DFT results

1. gas-phase reaction Ir(hfac)(CO)2 + H2 → IrH(CO)2 + Hhfac, hfac: hexafluoroacetylacetonato: ωB97M(2)//ωB97M-V (remark: not checked against measurements; the saddle lies below the separated products; oxidative addition wasn't searched) ΔH‡ (298 K), one step, relative to separated reactants 114.7 kJ mol⁻¹
2. amorphous SiO2 with 4.1 OH/nm², isopropoxodimethylaluminium adsorbed on a full inhibitor layer of (dimethylamino)trimethylsilane (bound by SiMe3(NMe2) + H* → SiC3H9* + C2H7N; 2.8 per nm²), 1.45 nm² cell: ωB97M-V//r2SCAN+rVV10 (remark: not checked against measurements; one patch of a glass that a learned potential made; the slab has a lower form) molecular ΔE_ads (negative for binding) -0.75 eV
3. silicon in No. 227, brittle cleavage along a (111) sheet of Ge solutes occupying Si lattice sites, 1.95 Ge per nm² or 1 per 4 primitive cells of the plane, neutral cell, cut between atomic planes 2.36 Å apart: r2SCAN (remark: on a k-mesh that may miss the band edges) computed Eg (rigid opening δ = 2.2 Å) 0.38 eV
4. loss of one Rh atom from Rh(OAc) to give OAc in the gas phase: PBE0-D3(BJ)//ωB97X-D3(BJ) (remark: not checked against measurements; a ground state's spin is unsure; an atom's spin-orbit lowering may be too small) dissociation energy at 0 K 3.38 eV
5. amorphous Al2O3 with 7.2 OH per nm², tetrakis(dimethylamido)hafnium adsorbed on a full inhibitor layer of aniline (bound by aniline + OH* → C6H6N* + H2O; 4.5 per nm²), 1.11 nm² cell, gas at 10 Pa: transition-state theory on ωB97M-V//r2SCAN+rVV10 (remark: not checked against measurements; one patch of a glass that a learned potential made; the slab has a lower form; with estimated vibrations) log10 of the fractional coverage of physisorbed or chemisorbed intact molecules in equilibrium with the gas at 250 °C, not counting reactions -8.2
6. the reaction Rh(acac)3* → Rh(acac)2* + acac* on Rh(111), acac: acetylacetonate: RPBE//rev-vdW-DF2 (remark: only an estimate, as no saddle converged; the reactant is unbound in this method, so this means little) activation energy from the adsorbed reactant 0.83 eV
7. CH3C(CH)N* → CH3CN* + CH* on Mo(110): r2SCAN+rVV10//rev-vdW-DF2 (remark: the same calculation in rev-vdW-DF2 missed its lab check) activation energy from the adsorbed reactant 0.57 eV
8. an isolated pair of neutral Na and Mg atoms, lowest electronic state found, spin-unrestricted: scalar-relativistic r2SCAN net number of unpaired spins at a separation of 1.4 Å 1, net number of unpaired spins at a separation of 1.5 Å 1, net number of unpaired spins at a separation of 1.6 Å 1, net number of unpaired spins at a separation of 1.8 Å 1, net number of unpaired spins at a separation of 2 Å 1, net number of unpaired spins at a separation of 2.2 Å 1